{"formula": "C₇Mo₂Y₅", "sg": "No. 65", "xc": "r2SCAN", "unscreened Drude ħω_p [eV]": 2.40, "lowest bare plasma energy over all polarisations [eV]": 1.34, "lowest bulk plasmon energy [eV]": 15.14, "solar absorptance of an opaque sample [%]": 56, "T_lum (film thickness 10 nm) [%]": 29, "hyperbolic bandwidth [eV]": 0.05}
{"formula": "Bi₄Ir", "sg": "No. 166", "xc": "r2SCAN+rVV10", "unscreened Drude ħω_p [eV]": 1.47, "lowest bulk plasmon energy [eV]": 15.15, "solar absorptance of an opaque sample [%]": 51, "T_lum (film thickness 10 nm) [%]": 21, "hyperbolic bandwidth [eV]": 0.00, "mean imaginary dielectric constant ε₂ due to interband transitions at wavelengths of 800 to 2500 nm": 20}
{"formula": "AlIn₄Y₅", "sg": "No. 123", "xc": "r2SCAN", "unscreened Drude ħω_p [eV]": 3.47, "lowest bare plasma energy over all polarisations [eV]": 2.90, "lowest bulk plasmon energy [eV]": 12.63, "Q_LSP (−ε′/ε″) at 633 nm": 0.14, "solar absorptance of an opaque sample [%]": 40, "T_lum (film thickness 10 nm) [%]": 18}
{"formula": "As₂YZr", "sg": "No. 166", "xc": "r2SCAN", "unscreened Drude ħω_p [eV]": 4.65, "lowest bare plasma energy over all polarisations [eV]": 4.43, "lowest bulk plasmon energy [eV]": 17.30, "solar absorptance of an opaque sample [%]": 56, "T_lum (film thickness 10 nm) [%]": 41, "hyperbolic bandwidth [eV]": 0.00}